Computed values

harmonic transition-state theory on RPBE//rev-vdW-DF2 gives the reaction Ru(Me-amd)2(CO)2* → Ru(Me-amd)2(CO)* + CO* on Al-terminated RuAl(100) precovered with 4.3 C2H5 per nm² (1.61 nm² cell, Me-amd: N,N'-dimethylacetamidinate) (remark: may be too fast, as any rise to the separated fragments isn't counted; the reactant is unbound in this method, so this means little) a log10 of the forward rate constant in s⁻¹ (200 °C) of -41.4, a log10 of the forward rate constant in s⁻¹ (300 °C) of -32.8 and a log10 of the forward rate constant in s⁻¹ (400 °C) of -26.8. harmonic transition-state theory on r2SCAN+rVV10//rev-vdW-DF2 gives the reaction Al(C2H5)2Cl* → Al(C2H5)2* + Cl* on Al/Cu-terminated θ-CuAl2(101) (remark: the same calculation in rev-vdW-DF2 missed its lab check on barriers) a log10 of the forward rate constant in s⁻¹ (200 °C) of 11.5, a log10 of the forward rate constant in s⁻¹ (300 °C) of 11.7, a log10 of the forward rate constant in s⁻¹ (400 °C) of 11.8, a log10 of the backward rate constant in s⁻¹ (300 °C, per site at unit coverages) of 12.3 and a log10 of the reaction probability per collision from the gas (300 °C) of 0.0. harmonic transition-state theory on RPBE//rev-vdW-DF2 predicts that CHCCCHCO(ads) → CHCCCH(ads) + CO(ads) on Rh(100) has a log10 of the forward rate constant in s⁻¹ (200 °C) of 10.6, a log10 of the forward rate constant in s⁻¹ (300 °C) of 11.2, a log10 of the forward rate constant in s⁻¹ (400 °C) of 11.7 and a log10 of the backward rate constant in s⁻¹ (300 °C, per site at unit coverages) of 0.4. harmonic transition-state theory on rev-vdW-DF2 gives the reaction RuO(EtCp)* → RuO* + (EtCp)* on Ru(10-11) (remark: this method missed its lab check on barriers; DFT didn't follow the whole path) a log10 of the forward rate constant in s⁻¹ (200 °C) of -0.3, a log10 of the forward rate constant in s⁻¹ (300 °C) of 1.9, a log10 of the forward rate constant in s⁻¹ (400 °C) of 3.3 and a log10 of the backward rate constant in s⁻¹ (300 °C, per site at unit coverages) of -1.3. harmonic transition-state theory on r2SCAN+rVV10//rev-vdW-DF2 predicts that the reaction Ni(iPr-dad)* → Ni* + iPr-dad* on Al-terminated NiAl(100) (iPr-dad: 1,4-diisopropyl-1,4-diazabutadiene) (remark: the same calculation in rev-vdW-DF2 missed its lab check on barriers; the saddle has no imaginary mode on a rigid slab; the barrier may be too low, as DFT didn't follow the whole path; an earlier saddle may be higher) has a log10 of the forward rate constant in s⁻¹ (200 °C) of 3.8, a log10 of the forward rate constant in s⁻¹ (300 °C) of 5.3, a log10 of the forward rate constant in s⁻¹ (400 °C) of 6.4 and a log10 of the backward rate constant in s⁻¹ (300 °C, per site at unit coverages) of 2.9. harmonic transition-state theory on r2SCAN+rVV10//rev-vdW-DF2 gives cyclo[CH(SiH₂)CHCHCHCH](ads) → cyclo[CH(SiH)CHCHCHCH](ads) + H(ads) over Si-terminated Mo₅Si₃ (110) (remark: the same calculation in rev-vdW-DF2 missed its lab check on barriers) a log10 of the forward rate constant in s⁻¹ (200 °C) of 7.1, a log10 of the forward rate constant in s⁻¹ (300 °C) of 8.1, a log10 of the forward rate constant in s⁻¹ (400 °C) of 8.8 and a log10 of the backward rate constant in s⁻¹ (300 °C, per site at unit coverages) of 6.9. harmonic transition-state theory on optB88-vdW//rev-vdW-DF2 gives the reaction SiH2I2* → SiHI2* + H* on Si-terminated tetragonal MoSi2(112) precovered with 3.6 (Cp) per nm² (1.65 nm² cell) (remark: the same calculation in rev-vdW-DF2 missed its lab check on clean surfaces' barriers; the layer rearranges into a higher form than its reference, and a lower one may exist; the search may have missed a lower arrangement of the layer; the barrier may be too low, as DFT didn't follow the whole path) a log10 of the forward rate constant in s⁻¹ (200 °C) of -0.6, a log10 of the forward rate constant in s⁻¹ (300 °C) of 1.6, a log10 of the forward rate constant in s⁻¹ (400 °C) of 3.2, a log10 of the backward rate constant in s⁻¹ (300 °C, per site at unit coverages) of 3.6 and a log10 of the reaction probability per collision from the gas (300 °C, if the layer doesn't block it) of -10.6. harmonic transition-state theory on RPBE//rev-vdW-DF2 predicts that the elementary step CH₃OH* → CH₂OH* + H* on I-covered Mo(110) with 6.2 preadsorbed I atoms per nm² (1.12 nm² cell) (remark: the reactant is unbound in this method, so this means little) has a log10 of the forward rate constant in s⁻¹ (200 °C) of -0.5, a log10 of the forward rate constant in s⁻¹ (300 °C) of 1.7 and a log10 of the forward rate constant in s⁻¹ (400 °C) of 3.3. harmonic transition-state theory on RPBE//rev-vdW-DF2 gives the reaction Ni(Me-amd)2* → Ni(CH3NC(CH3)NCH2)(Me-amd)* + H* on Ni/Si-terminated NiSi(111) precovered with 2.6 N(CH3)2 per nm² (1.54 nm² cell, Me-amd: N,N'-dimethylacetamidinate) (remark: the surface itself rearranges; a bond is so stretched that an adsorbate may be little more than its pieces; the layer rearranges into a higher form than its reference, and a lower one may exist; only an estimate, as no saddle converged; may be too fast, as any rise to the separated fragments isn't counted; the reactant is unbound in this method, so this means little) a log10 of the forward rate constant in s⁻¹ (200 °C) of -0.5, a log10 of the forward rate constant in s⁻¹ (300 °C) of 1.9 and a log10 of the forward rate constant in s⁻¹ (400 °C) of 3.6. harmonic transition-state theory on rev-vdW-DF2 gives the reaction Ir(C2H4)2(acac)* → Ir(CH3C(O)CC(CH3)O)(C2H4)2* + H* on Ir(111) precovered with 15.5 Zn per nm² (1.61 nm² cell, acac: acetylacetonate) (remark: this method missed its lab check on clean surfaces' barriers; the barrier may be far too high, as the path may not begin at the reactant's lowest pose; may be too fast, as any rise to the separated fragments isn't counted) a log10 of the forward rate constant in s⁻¹ (200 °C) of -1.9, a log10 of the forward rate constant in s⁻¹ (300 °C) of 0.6, a log10 of the forward rate constant in s⁻¹ (400 °C) of 2.3 and a log10 of the reaction probability per collision from the gas (300 °C) of -10.9. harmonic transition-state theory on rev-vdW-DF2 predicts that the reaction Mo(NH)(PF3)4* → Mo(PF3)4* + NH* on Mo/N-terminated β-Mo2N(001) (remark: this method missed its lab check on barriers; a bond is so stretched that an adsorbate may be little more than its pieces; further bonds break past the saddle) has a log10 of the forward rate constant in s⁻¹ (200 °C) of 8.7, a log10 of the forward rate constant in s⁻¹ (300 °C) of 9.5 and a log10 of the forward rate constant in s⁻¹ (400 °C) of 10.1. harmonic transition-state theory on RPBE//rev-vdW-DF2 predicts that the reaction Ti(N(CH3)2)2Cl2* → Ti(N(CH3)2)Cl2* + N(CH3)2* on Si/Ti-terminated Ti5Si3(0001) (remark: the program warned about an electronic state; the barrier may be far too high, as the path may not begin at the reactant's lowest pose; it probably has a faster way to split) has a log10 of the forward rate constant in s⁻¹ (200 °C) of 6.6, a log10 of the forward rate constant in s⁻¹ (300 °C) of 7.7, a log10 of the forward rate constant in s⁻¹ (400 °C) of 8.5, a log10 of the backward rate constant in s⁻¹ (300 °C, per site at unit coverages) of 0.0 and a log10 of the reaction probability per collision from the gas (300 °C) of -3.6.